1. initially adsorbate-free Cu(111) slab with Br added at an areal density of 6.1 nm⁻², recoil ejection of Br from the surface, single recoil event of 3.639 eV, outermost Br knocked outward at 0° to the surface normal, 3 Br-Cu bonds to the substrate, 0.66 nm² supercell at 0 K: r2SCAN molecular dynamics atomic-sphere magnetic moment of the Br at t = 17.52 fs 0.00 μB, atomic-sphere magnetic moment of the Br at t = 38.69 fs 0.00 μB, atomic-sphere magnetic moment of the Br at t = 64.34 fs 0.00 μB, atomic-sphere magnetic moment of the Br at t = 90.43 fs 0.00 μB, atomic-sphere magnetic moment of the Br at t = 126.15 fs 0.31 μB